formula  space group  system  theory  remark  result
periodic anatase TiO$_2$/SnO$_2$ (001) heterostructure  -  5 and 1 cation planes in turn, stress-free, space group I-4m2, the ideal anatase cell's axes a ≤ b  GGA-PBEsol  the same calculation in r2SCAN+rVV10 missed its lab check  soft-mode frequency along the a axis 107 cm-1; b-axis soft-mode frequency 107 cm-1; soft-mode frequency along the c axis 348 cm-1; proportion of the ionic dielectric response along a arising from the soft phonon 0.14; soft-mode share of the b-axis lattice permittivity 0.14; soft-mode share of the c-axis lattice permittivity 0.38
a-In–Ga–Zn–O with cation ratio In:Ga:Zn = 10:1:1  -  In atom (bonded to 6 O; 3.79 Å from the defect) at two interstitial H from a split H2 (charge 0; as one H on metal and a hydroxyl; the metals nearest to either H are In at 1.9 Å, In at 2.0 Å, In at 2.5 Å, In at 2.6 Å and In at 2.7 Å)  LAK on r2SCAN geometries  such values missed their lab check, which had only other elements; a learned potential made the glass  ¹¹⁵In quadrupolar coupling constant C_Q 320 MHz
GeO$_2$ on (001)-oriented Ge  -  O atom (bonded to 2 Ge at 1.75 to 1.78 Å with an angle of 135°; 3.6 Å from the defect's centre; 0.8 Å into the amorphous GeO2 from the interface) at a Ge dangling bond (backed by three Ge) (charge -1; 1.3 Å into the Ge from the interface) in a stack  HSE06 ΔSCF  atoms' shifts narrowly missed their lab check; one small model of the interface  O 1s binding energy shift with respect to the same atom without the defect -0.65 eV
otherwise H-terminated Ge(001)-(2×1)  -  reaction Si2Cl6(g) → SiCl3* + SiCl3* (dissociative adsorption) at the two atoms of one dimer (bare Ge and bare Ge), 2.56 nm² cell  r2SCAN+rVV10  not checked against measurements  energy of adsorption before reaction, with negative values for bound states -0.55 eV
single Sr atom on S-deficient freestanding monolayer 1T-TiS$_2$, one S atom removed from the top surface  -  -  rev-vdW-DF2 on r2SCAN+rVV10 geometries  not checked against measurements  through-sheet diffusion barrier from above, starting at the landing site 2.90 eV; E$_b$(bottom→top) through the sheet, referenced to the landing site 3.01 eV
Cd1 Mg3 Te4  P$\bar{4}$3m  chromium dopant on a magnesium site (Cr$_{\mathrm{Mg}}$), an ordered alloy  HSE  this method missed its lab check on levels  no-phonon line energy for hole trapping by the defect in charge state -1 1.91 eV; relaxation energy for hole capture in charge state -1 0.20 eV; average vibrational quantum for hole capture by a center of charge -1 22 meV; lower-bound estimate of the Huang–Rhys parameter S for hole trapping in charge state -1 9.0; classical NMP hole-capture barrier (initial charge state -1) 3.60 eV; emission peak energy for radiative hole capture in charge state -1 1.71 eV
sapphire (Al$_2$O$_3$)  -  carbon-hydrogen pair (C$_{\mathrm{O}}$–H$_{\mathrm{i}}$), net spin 1 μB at charge 0 and 0 μB at charge -1  DD-r2SCAN  such values missed their lab check  relaxation energy in charge state 0, from the equilibrium geometry of charge state -1 1.59 eV; Huang-Rhys parameter for charge state 0, from the relaxed geometry of charge state -1 20; effective harmonic phonon energy of the q = 0 potential energy curve in the 0/-1 configuration coordinate diagram 72 meV; relaxation energy in charge state -1, from the equilibrium geometry of charge state 0 1.75 eV; Huang-Rhys parameter for charge state -1, from the relaxed geometry of charge state 0 22; effective harmonic phonon energy of the q = -1 potential energy curve in the 0/-1 configuration coordinate diagram 75 meV
monoclinic HfO$_2$  -  oxygen divacancy (V$_{\mathrm{O}}$–V$_{\mathrm{O}}$), on the O site with 4 Hf neighbours at a mean 2.20 Å and the O site with 4 Hf neighbours at a mean 2.20 Å, net spin 0 μB at charge 0 and 1 μB at charge -1, in a metastable form at charge 0  r²SCAN  this method missed its lab check  ε(0/−) − E$_v$ 4.02 eV; E$_c$ − ε(0/−) 0.56 eV